amorphous indium gallium zinc oxide (In:Ga:Zn = 2:1:3 in atomic ratio) with interstitial oxygen, mean value over the sites / HSE06 (relaxed in HSE06) (remark: a learned potential made the glass; not checked against measurements; it may sooner change its charge at most sites; a lower hop is often missed) / lowest single-hop barrier (charge 0, the O-O bond passes to another pair of O): 1.53 eV
interstitial Cl in amorphous In-Ga-Zn oxide (In:Ga:Zn = 3:1:1), mean over sites / HSE06 (remark: a learned potential made the glass; not checked against measurements; a lower hop is often missed; one hop doesn't show how mobile it is) / lowest single-hop barrier (charge -1, Cl moves to another place): 1.03 eV
single hydrogen atom at an oxygen vacancy site in amorphous In-Ga-Sn oxide, cation ratio In:Ga:Sn = 1:1:1, mean value over the sites / r2SCAN (remark: a learned potential made the glass; not checked against measurements; in r2SCAN it would probably ionise first at some sites) / lowest single-hop barrier (charge +1, from H on metal to a hydroxyl): 1.21 eV
interstitial O2 in low-density a-InGaZnO4 (5.24 g/cm³), averaged over sites bordering voids / DD-PBE0 (remark: a learned potential made the glass; not checked against measurements; only 4 of 8 sites gave a value; it may sooner change its charge at most sites; a lower hop is often missed; one hop doesn't show how mobile it is; the sites that gave a value needn't be typical) / lowest single-hop barrier (charge 0, O2 moves to another place): 2.03 eV
Cl-doped amorphous In-Zn-O (one Cl_O, In:Zn = 2:1), mean value over the sites / DD-PBE0 (remark: a learned potential made the glass; not checked against measurements; only 4 of 8 sites gave a value; a lower hop is often missed; one hop doesn't show how mobile it is; the sites that gave a value needn't be typical) / lowest single-hop barrier (charge +1, Cl moves to another place): 1.58 eV
interstitial F in amorphous In-Ga-Zn oxide (In:Ga:Zn = 3:1:2), mean over sites / HISS (remark: a learned potential made the glass; not checked against measurements; a lower hop is often missed; one hop doesn't show how mobile it is) / lowest single-hop barrier (charge -1, F moves to another place): 1.07 eV
an O vacancy in amorphous Ga-Sn-Zn oxide (Ga:Sn:Zn = 1:2:4), mean over 4 sites with 1 Ga + 1 Sn + 2 Zn around the O site / HSE06 (remark: a learned potential made the glass; not checked against measurements) / lowest single-hop barrier (charge +2, the vacancy moves): 0.79 eV
an interstitial N2 molecule in amorphous In-Zn oxide (In:Zn = 1:2), mean over sites beside voids / HSE06 (relaxed in HSE06) (remark: a learned potential made the glass; not checked against measurements; a lower hop is often missed; one hop doesn't show how mobile it is) / lowest single-hop barrier (charge 0, N2 moves to another place): 1.69 eV